Calculated properties

crystal, symmetry, theory, spectral width of the hyperbolic region [eV], CIELAB chroma, lightness L*, color coordinate a*, b* value, smallest principal plasma frequency ħω_p [eV]
Li5Cd2Bi5, "P4mm, no. 99", r2SCAN+rVV10, 0.00, 4, 89, -1, 4, 3.80
Li2Sr2Hg, "I4/mmm, no. 139", DFT (r2SCAN), 0.00, 10, 85, 2, 9, 4.26
LiZnGe, "P-6m2, no. 187", DFT (r2SCAN), 0.00, 4, 76, 1, -3, 2.58
CaPd2Sn, "Fm-3m, no. 225", DFT (r2SCAN), 0.00, 17, 80, -3, 17, 6.42